First-principles data

Q: What does DFT (PBE) give for AlInPSb [P3m1, No. 156]?
A: The near-Fermi-level density of states (DOS, window half-width ≈ 0.2 eV) is 0.081 states/eV per atom.